W2GeSi3 in Cmmm by SevenNet-0 (machine-learned potential) => shear modulus (Hill average) 59.68 GPa, Young's modulus (Hill average) 162.7 GPa
Nb₂WCN₂ in Amm2, No. 38 by PET-OMat-S (machine-learned potential) => shear modulus (Hill average) 221.7 GPa, Young's modulus (Hill average) 543.9 GPa
W₂MoS₃Se₃ in Cm, No. 8 by PET-OMat-S+D3(BJ) (machine-learned potential) => shear modulus (Hill average) 36.24 GPa, Young's modulus (Hill average) 89.67 GPa, Poisson's ratio (Hill average) 0.237
Al12As9SbP2 in Pm by PET-MAD-S 1.6 (machine-learned potential) => shear modulus (Hill average) 39.79 GPa, Young's modulus (Hill average) 99.75 GPa, highest zone-centre vibration of the computed cell 404.1 cm⁻¹, energy of mixing from Al4As3Sb and Al4As3P in the Pmm2 structure 5.552 meV/atom
SnSiO4 in C2221 by PBEsol => shear modulus (Hill average) 15.81 GPa, Young's modulus (Hill average) 30.52 GPa
Sn₂Si₃Ge₅ in C2, No. 5 by PET-OMat-S (machine-learned potential) => shear modulus (Hill average) 40.77 GPa, Young's modulus (Hill average) 99.19 GPa, Poisson's ratio (Hill average) 0.216, Vickers hardness (empirical estimate) 6.156 GPa
Ga₄AsN₃ in P4̄3m, No. 215 by PET-OMAD-S (machine-learned potential) => shear modulus (Hill average) 67.50 GPa, Young's modulus (Hill average) 173.1 GPa, energy of mixing from GaAs and GaN in the F-43m structure 272.4 meV/atom
PdAu2Ag in P2/m by EAM (force field) => shear modulus (Hill average) 36.37 GPa, Young's modulus (Hill average) 101.5 GPa
Ga₅P₂As₂Sb in I4̄m2, No. 119 by PET-OMat-S (machine-learned potential) => shear modulus (Hill average) 38.69 GPa, Young's modulus (Hill average) 95.66 GPa, elastic constant C11 118.6 GPa, elastic constant C12 21.32 GPa, elastic constant C13 42.09 GPa, elastic constant C33 95.80 GPa
CaAlGa3O7 in P1 by PBE => shear modulus (Hill average) 38.18 GPa, Young's modulus (Hill average) 102.0 GPa, highest zone-centre vibration of the computed cell 829.6 cm⁻¹, energy of mixing from CaGa4O7 and CaAl4O7 in the C2/c structure 2.926 meV/atom, Poisson's ratio (Hill average) 0.336, longitudinal speed of sound in a polycrystal 6.283 km/s
cubic AlP by CHGNet 0.3.0 (machine-learned potential) => shear modulus (Hill average) 7.32 GPa, Young's modulus (Hill average) 21.42 GPa, elastic constant C11 101.6 GPa, elastic constant C12 89.71 GPa, elastic constant C44 8.42 GPa, Poisson's ratio (Hill average) 0.462
SiGe₃N₄O₂ in P1, No. 1 by MACE-MPA-0 (machine-learned potential) => shear modulus (Hill average) 61.92 GPa, Young's modulus (Hill average) 152.7 GPa, highest zone-centre vibration of the computed cell 915.2 cm⁻¹, energy of mixing from Si2N2O and Ge2N2O in the Cmc21 structure 0.322 meV/atom, Poisson's ratio (Hill average) 0.233, longitudinal speed of sound in a polycrystal 6.628 km/s
Mg₂CdZn₃O₆ in C2, No. 5 by SevenNet-0 (machine-learned potential) => shear modulus (Hill average) 37.33 GPa, Young's modulus (Hill average) 101.3 GPa, highest zone-centre vibration of the computed cell 521.3 cm⁻¹, energy of mixing from MgZnO2 and CdZnO2 in the P-4m2 structure 3.281 meV/atom
Al₂CO in R3m, No. 160 by SevenNet-l3i5 (machine-learned potential) => shear modulus (Hill average) 61.56 GPa, Young's modulus (Hill average) 162.2 GPa, elastic constant C11 260.6 GPa, elastic constant C12 119.9 GPa, elastic constant C13 89.68 GPa, elastic constant C33 224.7 GPa
TaNbWCo9 in R3m by PET-OMat-S (machine-learned potential) => shear modulus (Hill average) 118.9 GPa, Young's modulus (Hill average) 303.8 GPa, elastic constant C11 401.6 GPa, elastic constant C12 161.7 GPa, elastic constant C13 124.4 GPa, elastic constant C33 423.9 GPa
YScIn₂N₄ in Cm, No. 8 by PET-OMAD-S (machine-learned potential) => shear modulus (Hill average) 97.75 GPa, Young's modulus (Hill average) 246.3 GPa, Poisson's ratio (Hill average) 0.260
GeSi₄C in P3m1, No. 156 by PET-MAD-S 1.6 (machine-learned potential) => shear modulus (Hill average) 61.70 GPa, Young's modulus (Hill average) 153.0 GPa, elastic constant C11 171.4 GPa, elastic constant C12 50.22 GPa, elastic constant C13 53.57 GPa, elastic constant C33 234.9 GPa
Mg2GeSiN4 in P21 by SevenNet-0 (machine-learned potential) => shear modulus (Hill average) 83.17 GPa, Young's modulus (Hill average) 212.3 GPa, Poisson's ratio (Hill average) 0.276, longitudinal speed of sound in a polycrystal 8.494 km/s, transverse speed of sound in a polycrystal 4.724 km/s, elastic Debye temperature 695.2 K
W₂Se₃Te in Pmn2₁, No. 31 by PBE+D3(BJ) => shear modulus (Hill average) 43.87 GPa, Young's modulus (Hill average) 103.8 GPa
WTeO6 in P21 by MACE-MPA-0 (machine-learned potential) (remark: doubtful) => shear modulus (Hill average) 95.91 GPa, Young's modulus (Hill average) 228.3 GPa, highest zone-centre vibration of the computed cell 946.2 cm⁻¹, Poisson's ratio (Hill average) 0.190, longitudinal speed of sound in a polycrystal 6.364 km/s, transverse speed of sound in a polycrystal 3.936 km/s
SnSi2Ge3 in P3m1 by GFN1-xTB (tight binding) => shear modulus (Hill average) 30.89 GPa, Young's modulus (Hill average) 80.67 GPa, elastic constant C11 113.3 GPa, elastic constant C12 47.81 GPa, elastic constant C13 43.12 GPa, elastic constant C33 128.7 GPa
HfZr2TiN4 in R3m by MACE-MPA-0 (machine-learned potential) => shear modulus (Hill average) 132.9 GPa, Young's modulus (Hill average) 340.4 GPa, elastic constant C11 433.0 GPa, elastic constant C12 163.3 GPa, elastic constant C13 181.5 GPa, elastic constant C33 408.7 GPa
TiSiN2O in Cc by SevenNet-l3i5 (machine-learned potential) => shear modulus (Hill average) 42.52 GPa, Young's modulus (Hill average) 113.7 GPa, Poisson's ratio (Hill average) 0.337
Li₄ZrTiO₆ in C2, No. 5 by PBEsol => shear modulus (Hill average) 77.94 GPa, Young's modulus (Hill average) 192.8 GPa, highest zone-centre vibration of the computed cell 711.5 cm⁻¹, energy of mixing from Li2ZrO3 and Li2TiO3 in the C2/c structure 5.558 meV/atom, Poisson's ratio (Hill average) 0.237, longitudinal speed of sound in a polycrystal 7.577 km/s
In₅GaP₆ in P31m, No. 157 by PET-OMAD-S (machine-learned potential) => shear modulus (Hill average) 31.52 GPa, Young's modulus (Hill average) 81.58 GPa, highest zone-centre vibration of the computed cell 342.3 cm⁻¹, energy of mixing from GaP and InP in the P63mc structure 5.456 meV/atom, Poisson's ratio (Hill average) 0.294, Vickers hardness (empirical estimate) 4.759 GPa
Mo₃WO₁₂ in Im3̄m, No. 229 by CHGNet 0.3.0 (machine-learned potential) => shear modulus (Hill average) 98.83 GPa, Young's modulus (Hill average) 253.0 GPa, highest zone-centre vibration of the computed cell 1054 cm⁻¹, Poisson's ratio (Hill average) 0.280, longitudinal speed of sound in a polycrystal 8.189 km/s, transverse speed of sound in a polycrystal 4.526 km/s
BaSrZrTiO₆ in I4̄, No. 82 by rigid-ion Morse (force field) (remark: doubtful) => shear modulus (Hill average) 90.62 GPa, Young's modulus (Hill average) 231.1 GPa, highest zone-centre vibration of the computed cell 889.7 cm⁻¹, Poisson's ratio (Hill average) 0.275, longitudinal speed of sound in a polycrystal 7.164 km/s, transverse speed of sound in a polycrystal 3.993 km/s
NaAgTiWO₆ in R3, No. 146 by CHGNet 0.3.0 (machine-learned potential) => shear modulus (Hill average) 35.56 GPa, Young's modulus (Hill average) 95.36 GPa, elastic constant C11 171.6 GPa, elastic constant C12 76.53 GPa, elastic constant C13 62.09 GPa, elastic constant C33 156.6 GPa
Y₂NiPtSb₂ in P4̄m2, No. 115 by PBE => shear modulus (Hill average) 50.50 GPa, Young's modulus (Hill average) 128.4 GPa, energy of mixing from YNiSb and YPtSb in the F-43m structure 11.58 meV/atom, Poisson's ratio (Hill average) 0.272, longitudinal speed of sound in a polycrystal 4.441 km/s, transverse speed of sound in a polycrystal 2.487 km/s
In₂AsP in P4̄m2, No. 115 by PBE (remark: doubtful) => shear modulus (Hill average) 22.57 GPa, Young's modulus (Hill average) 59.37 GPa, Poisson's ratio (Hill average) 0.316, longitudinal speed of sound in a polycrystal 4.103 km/s, transverse speed of sound in a polycrystal 2.130 km/s, elastic Debye temperature 233.7 K
MoW₃Pt₆Au₆ in I4mm, No. 107 by MACE-MPA-0 (machine-learned potential) => shear modulus (Hill average) 46.82 GPa, Young's modulus (Hill average) 130.2 GPa, highest zone-centre vibration of the computed cell 159.6 cm⁻¹
Na4TaNb3O12 in Im-3m by SevenNet-0 (machine-learned potential) => shear modulus (Hill average) 94.06 GPa, Young's modulus (Hill average) 240.9 GPa, highest zone-centre vibration of the computed cell 893.6 cm⁻¹, Poisson's ratio (Hill average) 0.280, longitudinal speed of sound in a polycrystal 8.001 km/s, transverse speed of sound in a polycrystal 4.419 km/s